hafnium diselenide, two-dimensional crystal / PBE / electron affinity χ 4.9 eV
rhombohedral Ga$_2$TeSe (#160), Ga-site Sn (next to 1 Ga and 3 Se), 1 in 14 / SevenNet-0+D3(BJ) (machine-learned potential) / substitution energy 0.3 eV
(0001) hexagonal close-packed zinc surface, 11.6 Å film / revPBE / average DOS within approximately ±0.2 eV of the Fermi level 0.190 states/eV per atom
monoclinic Ag$_3$In$_2$BiO$_6$ (#12) / PBE+D3 / bulk modulus K 105 GPa
trigonal GeSi$_3$ (#156) / HSEsol / calculated largest spacing between adjacent energy levels near the Fermi level 0.833 eV / calculated energy gap between occupied and unoccupied states 0.833 eV
tetragonal NbGeSb (#129) / PBEsol / average DOS within approximately ±0.4 eV of the Fermi level 0.264 states/eV per atom
monoclinic HfZrSn$_2$S$_8$ (#6), two-dimensional crystal, 1 layer / HSE06@PBE / ionization energy 7.1 eV
Nb4NiSi (P4/mcc), Pt substituting for Ni, 1 in 4 / PBEsol / unit-cell parameter a 6.197 angstrom / unit-cell edge length c 4.955 angstrom / average distance from the impurity site to the 10 nearest atoms 2.637 angstrom / volume change per atom 1.737 %
orthorhombic MgGeN2 (Pna21), (100) surface, 13.7 Å film / PBE0@PBE / electron affinity χ 2.7 eV
monoclinic Cd$_2$HfSnO$_6$ (#8) / SevenNet-0 (machine-learned potential) / highest phonon frequency at q = 0 for the cell used in the calculation 659.1 cm-1 / alloy formation enthalpy from the C2/m parent compounds CdSnO$_3$ and CdHfO$_3$ 3.576 meV atom⁻¹
orthorhombic Ti$_2$Mo$_2$CN (#44) / PET-OMat-S (machine-learned potential) / frequency of the lowest Γ-point optical mode (negative values denote imaginary frequencies) 156.5 cm-1
rhombohedral MnBi$_2$Te$_4$ (#166), two-dimensional crystal, 2 layers / LDA / electron affinity χ 4.2 eV
FeCoTi2 (Fm-3m) / EAM (force field) / Debye temperature from elastic constants 370.9 K
hexagonal MoVTe$_4$ (#187) / PBE / average DOS within approximately ±0.4 eV of the Fermi level 0.333 states/eV per atom / electron spin polarization in an energy window around E$_F$ -18.07 % / maximum site-projected spin moment 0.879 Bohr magnetons
InAlS3 (R-3), (10-10) surface, 5.5 Å film / HSE06@PBE / ionization energy 7.1 eV
(11$\bar{2}$0) hexagonal NaSnN surface (#186), 8.3 Å film / PBEsol / electron affinity χ 2.9 eV
SnGeO4 (Cmmm) / LDA / bulk modulus K 218 GPa
C54 TiSi2 (Fddd), (001) surface, 6.3 Å film / PBE / E$_{vac}$ − E$_F$ 3.8 eV [measured: TiSi2 (Fddd): work function 3.95 eV]
cubic La$_4$P$_3$N (#221) / PET-OMAD-S (machine-learned potential) / bulk modulus K 86 GPa
(10$\bar{1}$0) 4H-silver surface (#194), 7.6 Å film / PBE / E$_{vac}$ − E$_F$ 4.5 eV [measured: Ag (Fm-3m): work function 4.3 eV (approximate)]
monoclinic Pt$_2$SSe$_3$ (#6), two-dimensional crystal, 1 layer / optB88-vdW / cleavage energy E$_{cl}$ 0.4 J m⁻²
HfTaMoSi6 (P2) / PBEsol / average DOS within approximately ±0.4 eV of the Fermi level 0.278 states/eV per atom
monoclinic HfZrCl$_8$ (#3) / PBE+D3(BJ) / alloy formation enthalpy from the P$\bar{1}$ parent compounds HfCl$_4$ and ZrCl$_4$ -0.107 meV atom⁻¹
hexagonal HfTiN$_2$ (#187) / PET-OMAD-S (machine-learned potential) (remark: without LO-TO splitting) / highest phonon wavenumber at q = 0 (without LO–TO splitting) 680 cm-1